Computed values

Calculations on the (100) surface of ordered InP$_{0.4}$As$_{0.4}$Sb$_{0.2}$ (space group Imm2, No. 44) (8.7 Å film) with DFT-PBE yield an ionization potential (IP) of 4.9 eV.
With DFT-PBE, we obtain for the (001) surface of Pt$_3$Au (space group C2/c, No. 15) (6.9 Å film) a surface formation energy of 1.6 J/m^2.